Simulation summary

Crystal, Symmetry, System, Method, Remark, Surface energy γ [J m-2]
ZrPd₂Cu, "I4/mmm, No. 139", "(100) facet, film thickness 3.9 Å", r2SCAN, -, 2.00
PoGa₂Se₄, "I4/m, No. 87", "(101) facet, film thickness 9.7 Å", r2SCAN, -, 0.36
BeZnTe₂, "I4̄2d, No. 122", "(110) facet, film thickness 4.1 Å", PET-OMAD-S+D3(BJ) (machine-learned potential), -, 0.60
VNiGe, "Pnma, No. 62", "(010) facet, film thickness 3.6 Å", HSE06, doubtful: it includes the strain energy of another functional's geometry, 1.97
Cs₂PdH₄, "P4₂/mnm, No. 136", "(100) facet, film thickness 15.3 Å", PBEsol, -, 0.17
CoAu₈, "I4/mmm, No. 139", "(100) facet, film thickness 4.3 Å", PBEsol, not the ground state, 1.31
TiS, P63/mmc, "(11-20) surface, 14.4 Å film", optB86b-vdW, doubtful: it includes the strain energy of another functional's geometry, 1.55
TiRu₃Al₂, "Cmmm, No. 65", "(010) facet, film thickness 19.0 Å", r2SCAN+rVV10, -, 2.64
LaScAgGa, F-43m, "(110) surface, 12.6 Å film", r2SCAN+SOC, -, 0.95
Sr₆ZnBi₂, "P6̄2m, No. 189", "(101̄0) facet, film thickness 15.3 Å", PBEsol, -, 0.46
InGaTe3, P21/c, "(010) surface, 8.1 Å film", MS2, doubtful: it includes the strain energy of another functional's geometry, 0.15
Ta₂W₅, "R3̄m, No. 166", "(0001) facet, film thickness 12.9 Å", HSE06, doubtful: it includes the strain energy of another functional's geometry, 3.85
LaTaN₂O, "Pmc2₁, No. 26", "(110) facet, film thickness 9.9 Å", vdW-DF3-opt2, doubtful: it includes the strain energy of another functional's geometry, 1.99
Mg₂AgAlS₄, "I4̄2m, No. 121", "(100) facet, film thickness 14.2 Å", HSE06, -, 0.86
Ti₃Ru₂Pt, "P4/mmm, No. 123", "(110) facet, film thickness 4.4 Å", vdW-DF2, doubtful: it includes the strain energy of another functional's geometry, 1.49
Rb₂LiCrI₆, "P3̄m1, No. 164", "(101̄0) facet, film thickness 6.8 Å", r2SCAN+rVV10, doubtful: it includes the strain energy of another functional's geometry, 0.14